1. CaCo2Pb2 (space group I4/mmm): DFT-PBEsol bulk modulus 75 GPa
2. Ta3Co7MoAl intermetallic (space group P3m1, no. 156): EAM (force field) bulk modulus 163 GPa
3. BaZn2Bi2 intermetallic (space group I4/mmm, no. 139): MACE-MPA-0 (machine-learned potential) bulk modulus 38 GPa
4. CaZnAsI (space group R-3m, no. 166): MACE-MPA-0+D3(BJ) (machine-learned potential) bulk modulus 26 GPa
5. CsNa2AsSe4 (space group I-42m, no. 121): DFT-PBEsol bulk modulus 19 GPa
6. silver bismuth oxide Ag3BiO4 (space group P-43m, no. 215): MACE-MPA-0 (machine-learned potential) bulk modulus 62 GPa
7. FeIn5 intermetallic (space group I4/mcm, no. 140): PET-OMat-S (machine-learned potential) bulk modulus 44 GPa
8. Ge3Si3C4 (space group R3m, no. 160): SevenNet-l3i5 (machine-learned potential) bulk modulus 119 GPa
9. Rb2CaMgBi2 (space group P-4m2): DFT-PBEsol bulk modulus 19 GPa
10. CuNCO (space group Pm, no. 6): rev-vdW-DF2 bulk modulus 35 GPa
11. YCuS2 (space group C2/m), on the lattice of YCuSe2: PET-OMAD-S (machine-learned potential) bulk modulus 36 GPa
12. Ti5Zn2Al intermetallic (space group I4/mmm, no. 139): DFT-PBEsol bulk modulus 120 GPa